Simulation summary

PBEsol gives the (0001) surface plane of trigonal Ta$_{8}$Pt$_{2}$C$_{7}$ (tantalum platinum carbide) in P$\bar{3}$m1 an electron work function of 4.59 eV.
HSE06 predicts that orthorhombic LaInN$_{2}$ (lanthanum indium nitride) in Pnma has a calculated smallest direct band-gap energy E$_{g}$,dir of 1.65 eV.
rev-vdW-DF2 predicts that hexagonal PdXe$_{35}$ in P$\bar{6}$m2 has a density of 3.71 g/cm^3 and an energy relative to competing phases of 103 meV atom⁻¹.
r2SCAN gives the (110) surface plane of cubic Ti$_{3}$VRe$_{2}$O (titanium vanadium rhenium oxide) in Fd$\bar{3}$m a surface energy of 2.59 J m⁻².
HSE06 gives monoclinic Mg$_{2}$GeTe$_{2}$Se$_{2}$ in C2 a calculated energy gap of 1.50 eV.
r2SCANh predicts that Cu24As7PoS31I in Cm has a heat of formation of -0.28 eV per atom.
r2SCAN predicts that rhombohedral LaMg$_{2}$Ni$_{9}$ intermetallic in R$\bar{3}$m has a cell volume per atom of 13.4 A^3/atom.
r2SCANh gives monoclinic UHf$_{23}$CO$_{23}$N$_{16}$ in Pm a net spin moment of 0.00 μB per atom.
r2SCAN gives monoclinic CaLa$_{2}$Y$_{2}$W$_{2}$O$_{12}$ in C2/m a net spin moment of 0.00 μB per atom.
r2SCAN+U predicts that tetragonal GeMoO$_{5}$ in P4/n has a heat of formation of -1.85 eV per atom.
r2SCAN+rVV10 gives monoclinic Rb$_{16}$K$_{16}$NaO$_{8}$Cl$_{15}$ in P2 a density of 2.58 g/cm^3, an energy relative to competing phases of 43 meV atom⁻¹ and a cohesive energy of the solid of 2.98 eV per atom.
r2SCAN predicts that orthorhombic ScCu$_{3}$ intermetallic in Pmmn has a cell volume per atom of 13.9 A^3/atom.